{"formula": "Ag2CdBr2I2", "sg": "P1", "xc": "GFN1-xTB (tight binding)", "cell volume per atom [Å3/atom]": 35.0}
{"formula": "TiZr2S5Se", "sg": "Cm", "xc": "MVS", "onset of the high-absorption region (α ≥ 10/μm) [eV]": 1.512, "spectral reflectance at 589 nm [%]": 37.90, "n(589 nm)": 3.656, "k (589 nm)": 1.368, "n(193 nm)": 2.046, "k (193 nm)": 1.731}
{"formula": "Ir2NbGe2", "sg": "I4/mmm", "case": "on the lattice of Co2NbGe2", "xc": "r2SCAN", "density of electronic states g(E) within roughly 0.2 eV on either side of the Fermi level [states/eV per atom]": 0.404}
{"formula": "NbPt2Se4Te2", "sg": "Cm, #8", "xc": "rev-vdW-DF2", "E_form [eV/atom]": -0.44}
{"formula": "PSb2Te3", "sg": "Cm, #8", "case": "+0.5% uniaxial strain parallel to [001]", "xc": "rVV10", "remark": "doubtful: the cells may differ in a second way, such as a distortion that only some of them made, so their differences needn't come from the stated change", "strain energy [meV atom⁻¹]": -0.926, "axial stress under uniaxial loading (tensile positive) [GPa]": 0.183}
{"formula": "trigonal lithium hexafluorozirconate", "xc": "PET-OMAD-S (machine-learned potential)", "bulk elastic modulus [GPa]": 58}
{"formula": "Pt2Si2U", "sg": "P4/nmm, #129", "xc": "PBEsol+SOC", "density of electronic states g(E) within roughly 0.2 eV on either side of the Fermi level [states/eV per atom]": 1.504, "maximum site-projected spin moment [μ_B]": 1.506, "maximum absolute local orbital moment [μ_B]": 2.401, "measured": "ordered moment 1.67 μB (for U)"}
{"formula": "CuInSn", "sg": "F-43m, #216", "xc": "r2SCAN", "bulk elastic modulus [GPa]": 73}
{"formula": "Ta2Sn", "sg": "I4/mmm", "xc": "PBEsol", "density of electronic states g(E) within roughly 0.2 eV on either side of the Fermi level [states/eV per atom]": 0.450, "mean carrier speed at the Fermi energy [10⁵ m/s]": 5.039, "G_Hill [GPa]": 90.74, "VRH Young's modulus [GPa]": 232.7, "single-crystal elastic constant C11 [GPa]": 262.4, "single-crystal elastic constant C12 [GPa]": 149.2}
{"formula": "Pt4S6SeTe", "sg": "P3m1", "xc": "r²SCAN+rVV10", "cell volume per atom [Å3/atom]": 19.7}
{"formula": "AlRh2Ta", "sg": "P4/mmm, #123", "case": "-3% uniaxial strain parallel to [110]", "xc": "rev-vdW-DF2", "cell volume per atom [Å3/atom]": 14.4}
{"formula": "Cl5MnRb3", "sg": "I4/mcm, #140", "xc": "HISS", "calculated E_gap [eV]": 6.09}
{"formula": "B6Co21Mn2", "sg": "Fm-3m, #225", "case": "-0.75% isotropic strain within the (001) plane", "xc": "PBEsol+DMFT", "largest paramagnetic-state d-shell local moment at long times [μ_B]": 2.919, "largest instantaneous d-shell moment m_inst [μ_B]": 3.273}
{"formula": "NiPdSi2Zr", "sg": "I-4m2, #119", "xc": "AM05", "density of electronic states g(E) within roughly 0.2 eV on either side of the Fermi level [states/eV per atom]": 0.602}
{"formula": "Cl2OSe", "sg": "P21/m, #11", "xc": "TASK", "calculated E_gap [eV]": 4.11}
{"formula": "KLuS2 (potassium lutetium sulfide)", "sg": "P63/mmc, #194", "xc": "TASK", "CBM effective mass [m_0]": 0.55}
{"formula": "Br3I3P2", "sg": "P-6, #174", "case": "under 3 GPa", "xc": "r²SCAN+D3(BJ)", "cell volume per atom [Å3/atom]": 29.2}
{"formula": "BaNiPb2", "sg": "Cmcm", "xc": "HSE06", "cell volume per atom [Å3/atom]": 28.1}
{"formula": "MnNi7", "sg": "I4/mmm, #139", "xc": "PBEsol", "cell volume per atom [Å3/atom]": 10.6}
{"formula": "C6H2F4O2", "sg": "P21/c, #14", "case": "+3% isotropic strain within the (010) plane", "xc": "PBEsol+D3(BJ)", "CBM effective mass [m_0]": 0.64}
{"formula": "Ca2O8SnTi2", "sg": "C2/m, #12", "case": "+1.5% uniaxial strain parallel to [001]", "xc": "PBEsol", "cell volume per atom [Å3/atom]": 12.8}
{"formula": "Al2MgSe4", "sg": "R-3m, #166", "xc": "evGW@r²SCAN", "calculated smallest direct gap [eV]": 3.126}
{"formula": "SnTi3", "sg": "Pm-3m, #221", "case": "+2.4% isotropic strain within the (110) plane", "xc": "HSE06", "cell volume per atom [Å3/atom]": 18.4}
{"formula": "AsP2Se6Tl", "sg": "P21, #4", "xc": "PBEsol", "CBM effective mass [m_0]": 0.35}
{"formula": "Cd2Se3Te2Zn3", "sg": "Cm, #8", "xc": "r2SCAN", "cell volume per atom [Å3/atom]": 27.3}
{"formula": "Mn2Rh3As", "sg": "P-3m1", "case": "on the lattice of Mn2Rh3Sb", "xc": "PBEsol+SOC", "density of electronic states g(E) within roughly 0.2 eV on either side of the Fermi level [states/eV per atom]": 0.616, "maximum site-projected spin moment [μ_B]": 3.770, "maximum absolute local orbital moment [μ_B]": 0.024}
{"formula": "SrMgAl3", "sg": "I-4m2", "xc": "PBEsol", "single-crystal elastic constant C33 [GPa]": 113.7, "single-crystal elastic constant C44 [GPa]": 46.53, "polycrystalline Poisson's ratio ν (Hill average)": 0.200, "polycrystalline longitudinal elastic wave velocity v_l [km/s]": 6.060, "shear sound speed (polycrystalline) [km/s]": 3.710, "θ_D from elastic constants [K]": 428.4}
{"formula": "Mg6Se8Ti", "sg": "Fm-3m, #225", "xc": "PBEsol", "calculated smallest direct gap [eV]": 0.930}
{"formula": "Ta4Ir5P5", "sg": "I-4", "case": "at 2 GPa", "xc": "HSE06", "cell volume per atom [Å3/atom]": 17.5}
{"formula": "Ag5PdAl", "sg": "P1", "case": "at 16 GPa", "xc": "EAM (force field)", "cell volume per atom [Å3/atom]": 14.9}
{"formula": "Mn3W4", "sg": "R-3m, #166", "xc": "r2SCAN", "remark": "doubtful", "volumetric mass density [g cm⁻³]": 14.38, "mean nearest-neighbour (NN) spacing [angstrom]": 2.644, "cell length a [angstrom]": 4.397, "cell length c [angstrom]": 18.63, "mean bond length between the Mn site and its 8 nearest neighbours [angstrom]": 2.684}
{"formula": "Nb4V2Mo3", "sg": "P-3m1", "case": "+2% biaxial strain in the (0001) plane", "xc": "OFR2", "density of electronic states g(E) within roughly 0.2 eV on either side of the Fermi level [states/eV per atom]": 1.060}